SCAN predicts that hexagonal Cu6ZnGa in P-6m2 (remark: doubtful: it includes the strain energy of another functional's geometry) has an E_f of -0.10 eV atom⁻¹.
HSE06 predicts that Nb3Zr2W3 in Immm has an E_f of 0.12 eV atom⁻¹.
LDA gives Bi2Sb2Se3Te3 in P2/m an E_f of -0.20 eV atom⁻¹.
MACE-MPA-0+D3(BJ) (machine-learned potential) gives BaZrTi2O7 in C2 an E_f of -3.28 eV atom⁻¹.
PBEsol predicts that monoclinic SrCaPd2Sn4Si2 in C2 has an E_f of -0.40 eV atom⁻¹.
PBEsol predicts that LuPt2Ni in P4/mmm has an E_f of -0.82 eV atom⁻¹.
MACE-MPA-0 (machine-learned potential) gives GaAlBi2 in Aem2 an E_f of 0.04 eV atom⁻¹.
LDA predicts that Ag5F4Br in I4/m (remark: doubtful: it includes the strain energy of another functional's geometry) has an E_f of -0.83 eV atom⁻¹.